First-principles data

We ran the Boltzmann equation for a metal (r2SCAN, scaled by Ziman's formula, with PBEsol's spin-orbit correction) on C2TaV2 (space group R-3m, no. 166) and found that its phonon contribution to the electrical resistivity at 77 K (Ziman formula) is 1.32 μΩ·cm.
When AsIn3SSe2 (space group Pmn2_1, no. 31) is calculated with r2SCAN+rVV10, the shear modulus is 15 GPa and the E-modulus is 38 GPa.
We ran r2SCAN+D4 on S4Se2Ti3 (space group C2/m, no. 12) and found that its magnetic moment is 0.00 μ_B/atom.
We ran r2SCAN+rVV10 on CaF4Pd (space group I4/mcm, no. 140) and found that its total (electronic + ionic) dielectric constant is 6.0.
When Ba3Fe2WO9 (space group P63/mmc) is calculated with r2SCAN+U, the largest site-resolved magnetic moment is 3.94 μB, the spontaneous magnetization is 0.00 T and the lowest energy among non-FM spin configurations, referenced to FM is -10 meV per magnetic atom.
When chalcopyrite InLiSe2 is calculated with HSE06+D3, the ω_max(Γ) in HSE06 without LO-TO splitting is 390 cm^-1, the dS/dΩ of the strongest Raman line with ω > 50 cm⁻¹ (HSE06) is 1185.0 10⁻⁹ per cm and steradian, the integrated intensity of the strongest Raman mode normalized to the total spectral area, calculated with HSE06 is 47 %, the HSE06 differential Raman cross section per unit volume summed over all non-LO lines above 50 cm⁻¹ is 2499.3 10⁻⁹ per cm and steradian and the dominant Raman peak frequency from the HSE06 hybrid functional is 172 cm^-1.
When CuSb2Y (space group P4/nmm, no. 129) is calculated with DFT (PBEsol), the mass density is 7.51 g/cm^3, the energy above the lowest-energy combination of other phases is -9 meV/atom and the Fermi-level density of states is 0.27 per eV per atom.
When the (110) surface of Sr3Ni4In4 (space group I-43m) (no spin) is calculated with r2SCAN meta-GGA, the work function is 2.49 eV.
We ran G₀W₀@r2SCAN on MgMo2O4 (space group Fd-3m, no. 227) (start: r²SCAN) and found that its r2SCAN+G0W0 band gap is 2.29 eV, its minimum spin-conserving direct band gap (r2SCAN+G0W0) is 2.29 eV, its splitting between majority- and minority-spin conduction band minima in r²SCAN-based G0W0 is 0.00 eV and its VBM spin splitting from G0W0 with an r2SCAN starting point is 0.00 eV.
When baddeleyite-type NOTa is calculated with r2SCAN, from the elastic constants, the longitudinal sound velocity v_l (polycrystalline average) is 6.63 km s⁻¹, the S-wave velocity V_S of the polycrystalline aggregate is 3.60 km s⁻¹ and the θ_D from the elastic constants C_ij is 539 K.
We ran r2SCAN meta-GGA on Li3S4V (space group P-43m, no. 215) and found that its shear modulus is 7 GPa and its E-modulus is 17 GPa.
When Au2Y (space group Imma, no. 74) is calculated with r2SCAN meta-GGA, the mass density is 12.32 g/cm^3, the energy above the lowest-energy combination of other phases is 88 meV/atom, the cohesive energy per atom is 4.47 eV/atom and the Fermi-level density of states is 0.48 per eV per atom.
We ran r2SCAN meta-GGA on CaCo2Si2 (space group I4/mmm, no. 139) and found that its volume per atom is 14.7 Å³ per atom.
We ran r2SCAN+rVV10 on a (001) slab of perovskite HfS3Sr (space group Pnma, no. 62) and found that its E_surf is 0.83 J/m².
We ran r2SCAN meta-GGA on Fe2B7 (space group Pbam) (remark: the magnetic order is undecided) and found that its magnetic moment is 0.00 μ_B/atom.
We ran HSE06 hybrid DFT on In5LiS8 (space group F-43m, no. 216) and found that its volume per atom is 22.5 Å³ per atom.